DFT-PBEsol run on Au2CoIn (P3m1) finished: DOS within ~0.2 eV of EF = 0.877 states/eV per atom, Fermi-surface average of vF = 2.816 10⁵ m/s, degree of spin polarisation around EF = -64.12 %, maximum atom-resolved spin moment = 1.499 μB, Drude plasma energy ħω_p averaged over directions = 5.128 eV, unscreened plasma energy in the basal plane = 5.088 eV